Computed values

SrFeSbO5 (C2/c) / r2SCAN, with HSE06's ε∞ / maximum zone-center phonon frequency with LO-TO splitting: 814 cm⁻¹ / Δn(0): 0.7
CuCdAlTe3 (C222) / DFT-HSE06 / E_form: -0.5 eV/atom
Ba5Ag2Bi (I4/mcm) / DFT-r2SCAN / computed E_gap: 0.0 eV
Ba2SeO5 (Pnma) / r2SCAN with independent particles and HSE06's gap, where absorption reaches 1 per μm (remark: 0.76 eV above the gap) / photon energy at which the absorption coefficient reaches 1 μm⁻¹: 5.60 eV